DFT results

- α-cristobalite SiO2(101) with mixed OSiMe3/OH termination (2.4 and 2.4 nm⁻², respectively), etch step (*O)Si(CH3)3 + HF(g) → *OH + SiF(CH3)3(g) (HF breaking the last Si-O back bond), 1.63 nm² cell: rev-vdW-DF2//r2SCAN+rVV10 (remark: r2SCAN+rVV10 missed its lab check on barriers) activation barrier (from the adsorbed state) 1.27 eV, transition-state energy (relative to the separated reactants) 0.73 eV, reverse barrier (from the adsorbed products) 1.71 eV
- otherwise clean Si(001)-2×1 at ε∥ = −1.5%, reaction Cl* + H* → HCl(g) (recombinative desorption) at the two atoms of one dimer (Si-Cl and Si-H), 2.29 nm² cell: rev-vdW-DF2//r2SCAN+rVV10 (remark: r2SCAN+rVV10 missed its lab check on barriers; no saddle was found) activation barrier 2.62 eV